compound	system	functional	remark	result
substitutional C on the Sn site in freestanding 1T-SnS2 monolayer	-	HSE06	such sites, shapes and spins missed their lab check	spin magnetic moment per supercell, charge state +2 0.0 μB; minimum C–S distance for defect charge +2 1.83 angstrom; net Bader charge of C in the +2 charge state -0.29 e; spin magnetic moment per supercell, charge state +1 1 μB; minimum C–S distance for defect charge +1 1.83 angstrom; net Bader charge of C in the +1 charge state -0.28 e
dehydrated amorphous SiO2 with 1.4 free OH groups per nm² and strained, exposed Si atoms	reaction SnCl4 → SnCl3* + Cl*, 1.45 nm² cell	ωB97M-V//r2SCAN+rVV10 with a CCSD(T) cluster correction	not checked against measurements; one patch of a glass that a learned potential made; the slab has a lower form	adsorbed-product state energy with respect to the isolated reactants -1.30 eV